DFT-HSE06 predicts that C14H12O2Se (C2/c, #15) has a calculated band gap of 4.97 eV.